r²SCAN+rVV10 predicts that Ba(OH)2·3H2O (space group Pnma) has an average phonon frequency of the Ba atoms of 96 cm-1, an average phonon frequency of the O atoms of 357 cm-1 and an average phonon frequency of the H atoms of 1649 cm-1. r²SCAN predicts that EuSnSbO6 (space group P312) has an average phonon frequency of the Eu atoms of 123 cm-1, an average phonon frequency of the Sn atoms of 212 cm-1, an average phonon frequency of the Sb atoms of 239 cm-1 and an average phonon frequency of the O atoms of 446 cm-1. r²SCAN predicts that MgAuO2 (space group Cmmm) has a mean phonon frequency of 325 cm-1, a T_D derived from the average phonon frequency of 623 K, a largest phonon band gap of 0 cm-1, an energy of zero-point lattice vibrations of 60.4 meV/atom and a specific heat at constant volume at 298 K of 0.313 J/g·K. r²SCAN gives V5Te4 (space group C2/m) a mean phonon frequency of 163 cm-1, a T_D derived from the average phonon frequency of 313 K, a largest phonon band gap of 14 cm-1, an energy of zero-point lattice vibrations of 30.4 meV/atom and a specific heat at constant volume at 298 K of 0.277 J/g·K. r²SCAN gives Ca6NbO8 (space group Fm-3m) a mean phonon frequency of 303 cm-1, a T_D derived from the average phonon frequency of 582 K, a largest phonon band gap of 0 cm-1, an energy of zero-point lattice vibrations of 56.4 meV/atom and a specific heat at constant volume at 298 K of 0.671 J/g·K. r²SCAN gives SrSO3 (space group P21/m) an average phonon frequency of the Sr atoms of 125 cm-1, an average phonon frequency of the S atoms of 518 cm-1 and an average phonon frequency of the O atoms of 445 cm-1. r²SCAN+rVV10 predicts that ZnGaSnSb3 (space group Imm2) has a mean phonon frequency of 133 cm-1, a T_D derived from the average phonon frequency of 254 K, a largest phonon band gap of 0 cm-1, an energy of zero-point lattice vibrations of 24.7 meV/atom and a specific heat at constant volume at 298 K of 0.232 J/g·K. r²SCAN predicts that Mn3ZnN antiperovskite has an average phonon frequency of the Mn atoms of 211 cm-1, an average phonon frequency of the Zn atoms of 143 cm-1 and an average phonon frequency of the N atoms of 543 cm-1. r²SCAN gives Ti2AlC (space group R-3m) an average phonon frequency of the Ti atoms of 281 cm-1, an average phonon frequency of the Al atoms of 215 cm-1 and an average phonon frequency of the C atoms of 607 cm-1. r²SCAN predicts that ZrMn6Ge6 (space group P6/mmm) has a mean phonon frequency of 200 cm-1, a T_D derived from the average phonon frequency of 383 K, a largest phonon band gap of 0 cm-1, an energy of zero-point lattice vibrations of 37.1 meV/atom and a specific heat at constant volume at 298 K of 0.348 J/g·K. r²SCAN predicts that ScSbO4 (space group P21/c) has an average phonon frequency of the Sc atoms of 271 cm-1, an average phonon frequency of the Sb atoms of 241 cm-1 and an average phonon frequency of the O atoms of 463 cm-1. r²SCAN+rVV10 predicts that Cs5As2Br12 (space group R-3m) has a mean phonon frequency of 86 cm-1, a T_D derived from the average phonon frequency of 166 K, a largest phonon band gap of 13 cm-1, an energy of zero-point lattice vibrations of 16.1 meV/atom and a specific heat at constant volume at 298 K of 0.262 J/g·K. r²SCAN predicts that Y2WO6 (space group P212121) has an average phonon frequency of the Y atoms of 183 cm-1, an average phonon frequency of the W atoms of 192 cm-1 and an average phonon frequency of the O atoms of 445 cm-1. r²SCAN+rVV10 gives Ca2(O2)Br3 (space group C2/m) an average phonon frequency of the Ca atoms of 176 cm-1, an average phonon frequency of the O atoms of 377 cm-1 and an average phonon frequency of the Br atoms of 98 cm-1. r²SCAN gives BiMg2InO6 (space group R3) an average phonon frequency of the Bi atoms of 159 cm-1, an average phonon frequency of the Mg atoms of 324 cm-1, an average phonon frequency of the In atoms of 170 cm-1 and an average phonon frequency of the O atoms of 430 cm-1. r²SCAN gives Ba4AgAuO6 (space group Cmcm) an average phonon frequency of the Ag atoms of 128 cm-1, an average phonon frequency of the Ba atoms of 103 cm-1, an average phonon frequency of the Au atoms of 145 cm-1 and an average phonon frequency of the O atoms of 331 cm-1. r²SCAN+rVV10 predicts that K4MgBr6 (space group R-3c) has an average phonon frequency of the K atoms of 107 cm-1, an average phonon frequency of the Mg atoms of 213 cm-1 and an average phonon frequency of the Br atoms of 89 cm-1. r²SCAN predicts that Ba2BiF8 (space group Imm2) has a mean phonon frequency of 202 cm-1, a T_D derived from the average phonon frequency of 387 K, a largest phonon band gap of 29 cm-1, an energy of zero-point lattice vibrations of 37.5 meV/atom and a specific heat at constant volume at 298 K of 0.392 J/g·K. r²SCAN+U predicts that MnPtSnO6 (space group P42nm) has an average phonon frequency of the Mn atoms of 328 cm-1, an average phonon frequency of the Pt atoms of 204 cm-1, an average phonon frequency of the Sn atoms of 214 cm-1 and an average phonon frequency of the O atoms of 489 cm-1. r²SCAN+rVV10 predicts that Si2Te3 (space group P-31m) has an average phonon frequency of the Si atoms of 261 cm-1 and an average phonon frequency of the Te atoms of 97 cm-1. r²SCAN gives rambergite (MnS) an average phonon frequency of the Mn atoms of 160 cm-1 and an average phonon frequency of the S atoms of 245 cm-1. r²SCAN+U+rVV10 gives ZnCr2F12 (space group P-1) an average phonon frequency of the Zn atoms of 179 cm-1, an average phonon frequency of the Cr atoms of 395 cm-1 and an average phonon frequency of the F atoms of 325 cm-1. r²SCAN gives InPS4 (space group I-4) an average phonon frequency of the In atoms of 118 cm-1, an average phonon frequency of the P atoms of 407 cm-1 and an average phonon frequency of the S atoms of 247 cm-1. r²SCAN predicts that ZrMn2 (space group P63/mmc) has an average phonon frequency of the Zr atoms of 155 cm-1 and an average phonon frequency of the Mn atoms of 192 cm-1. r²SCAN predicts that Sr2(SeO4)F2 (space group C2/c) has an average phonon frequency of the Sr atoms of 136 cm-1, an average phonon frequency of the Se atoms of 340 cm-1, an average phonon frequency of the O atoms of 444 cm-1 and an average phonon frequency of the F atoms of 248 cm-1. r²SCAN predicts that LiBaBS3 (space group P21/c) has an average phonon frequency of the Li atoms of 295 cm-1, an average phonon frequency of the Ba atoms of 76 cm-1, an average phonon frequency of the B atoms of 622 cm-1 and an average phonon frequency of the S atoms of 226 cm-1. r²SCAN+rVV10 predicts that Cs2SiP2 (space group Ibam) has an average phonon frequency of the Cs atoms of 58 cm-1, an average phonon frequency of the Si atoms of 340 cm-1 and an average phonon frequency of the P atoms of 242 cm-1. r²SCAN gives LaZn2 (space group Imma) an average phonon frequency of the La atoms of 85 cm-1 and an average phonon frequency of the Zn atoms of 122 cm-1. r²SCAN+rVV10 predicts that ordered SnSe0.5S1.5 (space group Cm) has an average phonon frequency of the Sn atoms of 137 cm-1, an average phonon frequency of the Se atoms of 151 cm-1 and an average phonon frequency of the S atoms of 243 cm-1. r²SCAN+rVV10 gives Sc(IO3)3 (space group R-3) an average phonon frequency of the Sc atoms of 272 cm-1, an average phonon frequency of the I atoms of 195 cm-1 and an average phonon frequency of the O atoms of 420 cm-1. r²SCAN+rVV10 predicts that CuGa5Te8 (space group P-42m) has an average phonon frequency of the Cu atoms of 128 cm-1, an average phonon frequency of the Ga atoms of 159 cm-1 and an average phonon frequency of the Te atoms of 109 cm-1. r²SCAN+U predicts that BaMn2O3 (space group Immm) has an average phonon frequency of the Ba atoms of 100 cm-1, an average phonon frequency of the Mn atoms of 197 cm-1 and an average phonon frequency of the O atoms of 337 cm-1.